## Cl-terminated Si(100)-(2×1) (one Cl per dimer atom), surface Si atom (bonded to 3 Si, and to Si of the adsorbate; 1.9 Å below the adsorbate-free surface's top heavy atom) beside reacted SiH2 (turned into ClH2Si (with Cl from the slab, on Si)), adsorption density 0.85 nm⁻²
HSE06 ΔSCF on r2SCAN+rVV10 geometries results
remark: its lab check passed, but had no case like this; other products may be lower
EB(Si 2p3/2) (adsorbate-free surface E_vac = 0, calibrated to one experimental line): 105.09 eV
Si 2p3/2 binding energy shift relative to the substrate peak: 0.02 eV

## a-SiO2 with F coverage of 4.1 nm⁻², surface Si atom (bonded to 4 O, and to N of the adsorbate; 1.4 Å below the adsorbate-free surface's top heavy atom) beside intact adsorbed HNMe2, adsorption density 0.69 nm⁻²
PBEsol ΔSCF on r2SCAN+rVV10 geometries results
remark: its lab check passed, but had no case like this; one small patch, and a learned potential made the glass; the surface is metastable, as it has a lower form
EB(Si 2p3/2) (adsorbate-free surface E_vac = 0, calibrated to one experimental line): 109.21 eV
Si 2p3/2 binding energy shift relative to the substrate peak: -0.04 eV